First-principles data

DFT (PBEsol) predicts that tetragonal AuBSe2 [I-42d, #122] (remark: doubtful) has a direction-averaged optical dielectric constant of 13.29 and a n_∞ (orientational average) of 3.645.
DFT (PBEsol) predicts that monoclinic BeZn3Te3S [Cm, #8] has a direction-averaged optical dielectric constant of 8.155 and a n_∞ (orientational average) of 2.856.
DFT (PBEsol) predicts that tetragonal Hf2ZrGeO8 [I-4, #82] has a direction-averaged optical dielectric constant of 5.047, a n_∞ (orientational average) of 2.247 and a n_e − n_o of -0.091.
DFT (PBEsol) gives monoclinic CaAs2O6 [C2/m, #12] a direction-averaged optical dielectric constant of 3.191 and a n_∞ (orientational average) of 1.786. In experiments on CaAs2O6 (P-31m), the refractive index is 1.629 (at 589 nm, least principal value).
r2SCAN meta-GGA predicts that tetragonal HfPbO4 [I4_1/a, #88] has a direction-averaged optical dielectric constant of 5.913 and a n_∞ (orientational average) of 2.432.
r2SCAN meta-GGA gives tetragonal CaPb4S5 [I4/m, #87] a direction-averaged optical dielectric constant of 10.81 and a n_∞ (orientational average) of 3.288.
DFT (PBEsol) gives tetragonal MgZnCuInS4 [I-4, #82] (remark: doubtful) a direction-averaged optical dielectric constant of 6.928 and a n_∞ (orientational average) of 2.632.
r2SCAN+D3(BJ)-ATM predicts that monoclinic CdZn3W4O16 [P2, #3] (at the lattice parameters of MgZn3W4O16) has a direction-averaged optical dielectric constant of 4.891 and a n_∞ (orientational average) of 2.212.
GAM gives tetragonal HfThCl8 [I-4m2, #119] (biaxial ε_∥ = +1.5%, (110) plane) a direction-averaged optical dielectric constant of 3.923 and a n_∞ (orientational average) of 1.981.
DFT (PBEsol) predicts that monoclinic Cs2NaLi3F6 [C2, #5] has a direction-averaged optical dielectric constant of 2.338 and a n_∞ (orientational average) of 1.529.
DFT (PBEsol) predicts that monoclinic CdMg3S2Te2 [Pm, #6] (biaxial ε_∥ = -1.5%, (001) plane) (remark: doubtful) has a direction-averaged optical dielectric constant of 5.620 and a n_∞ (orientational average) of 2.371.
DFT (PBEsol) predicts that rhombohedral Ba4N2HBr [R-3m, #166] (ε_biax = +1.5% in the (0001) plane, all other strains zero) (remark: doubtful) has a direction-averaged optical dielectric constant of 6.155 and a n_∞ (orientational average) of 2.481.
EV93 gives Ba2SrCl6 [P-62m] (+1.5% shear strain between [1-100] and [0001]) a direction-averaged optical dielectric constant of 3.061 and a n_∞ (orientational average) of 1.750.
PBEsol+D3(BJ) predicts that CaHOBr [P63mc] (on the lattice of SrHOBr) has a direction-averaged optical dielectric constant of 3.061, a n_∞ (orientational average) of 1.750 and a n_e − n_o of -0.019.
r2SCAN+D3(BJ)-ATM predicts that tetragonal MgLi2TiSe4 [I-4, #82] has a direction-averaged optical dielectric constant of 4.929, a n_∞ (orientational average) of 2.220 and a n_e − n_o of 0.041.
DFT (PBEsol) predicts that Mg2Zn2S3Te [Amm2] (-2.4% uniaxial strain along [010]) (remark: doubtful) has a direction-averaged optical dielectric constant of 5.739 and a n_∞ (orientational average) of 2.396.